With HSE, we obtain for La1 S2 Tl1 (#166) a computed band gap E_g of 2.62 eV. With HSE, we obtain for ordered ZnSe0.5S0.5 (#115) a computed band gap E_g of 2.76 eV. Calculations on orthorhombic BeSiN2 (#33) with DD-RSH-CAM yield a computed band gap E_g of 7.51 eV. With r²SCAN, we obtain for Cu2 Li1 Se4 V1 (#111) a computed band gap E_g of 0.89 eV. Calculations on K4MgP14 (P-1) with HSE yield a computed band gap E_g of 2.84 eV. Calculations on Ba2 Nb1 O6 Tl1 (#166) with HSE yield a computed band gap E_g of 3.97 eV. Calculations on Al1 Mn1 Pt1 (#194) with r²SCAN yield a computed band gap E_g of 0.00 eV. Calculations on K1 Mo1 O6 V1 (#160) with DD-r²SCANH with spin-orbit coupling yield a computed band gap E_g of 3.66 eV. With r²SCAN+U, we obtain for RhTiTaO6 (P42nm) a computed band gap E_g of 0.99 eV. With HSE, we obtain for tetragonal WO3 (#129) a computed band gap E_g of 1.74 eV. In the lab, WO3 (γ, monoclinic I) shows a band gap of 2.6 eV (298 K). Calculations on Pb8 S11 (#5) with HSE yield a computed band gap E_g of 1.19 eV. Calculations on Cl6 Ga3 In3 Se5 Te1 (#2) with HSE yield a computed band gap E_g of 3.11 eV. Calculations on Bi1 Li1 S2 (#227) with G0W0 with spin-orbit coupling yield a computed band gap E_g of 1.90 eV. Calculations on K1 O3 Ta1 (#221) with DD-RSH-CAM with spin-orbit coupling yield a computed band gap E_g of 4.43 eV. Experimentally, K1 O3 Ta1 (Pm-3m) has a band gap of 3.42 eV. Calculations on Hf1 O14 W6 (#143) with r²SCAN+U yield a computed band gap E_g of 1.24 eV. With DD-r²SCANH with spin-orbit coupling, we obtain for CdZnInSbTe2 (Cm) a computed band gap E_g of 1.18 eV. Calculations on CeCmO4 (#129) with HSE yield a computed band gap E_g of 0.00 eV. With HSE, we obtain for Cl3 Cs1 Ga1 (#225) a computed band gap E_g of 2.32 eV. Calculations on Ge2 Sb1 Te2 (#160) with HSE yield a computed band gap E_g of 0.35 eV. With HSE, we obtain for PbSn2PoTe2 (P3m1) a computed band gap E_g of 0.43 eV. With DD-r²SCANH with spin-orbit coupling, we obtain for ScTeI (Pmmn) a computed band gap E_g of 1.50 eV. Calculations on Ag1 O3 Ta1 (#148) with DD-RSH-CAM with spin-orbit coupling yield a computed band gap E_g of 5.15 eV. Calculations on ordered Mg0.75Zn0.25O (#221) with DD-RSH-CAM with spin-orbit coupling yield a computed band gap E_g of 6.17 eV. With HSE, we obtain for K3 N3 W1 (#12) a computed band gap E_g of 2.14 eV. Calculations on Al1 Nd3 Se6 (#36) with HSEsol (remark: 4f levels left out) yield a computed band gap E_g of 2.35 eV. With HSE, we obtain for Ag2 Al4 Ga3 Se12 Tl1 (#4) a computed band gap E_g of 2.86 eV. Calculations on B4 Cr1 Nd1 (#65) with HSE (remark: 4f levels left out) yield a computed band gap E_g of 0.00 eV. Calculations on O8 Pb1 Re2 (#147) with G0W0 with spin-orbit coupling yield a computed band gap E_g of 5.94 eV. Calculations on Au1 In3 Te5 (#1) with HSE yield a computed band gap E_g of 1.05 eV. Calculations on Hf1 O6 Sr4 (#167) with an optimally tuned hybrid with spin-orbit coupling yield a computed band gap E_g of 6.20 eV. Calculations on Cu7 Ge2 (#189) with GGA-PBEsol yield a computed band gap E_g of 0.00 eV. Calculations on As2 Co1 Fe2 P4 (#61) with HSE yield a computed band gap E_g of 1.49 eV.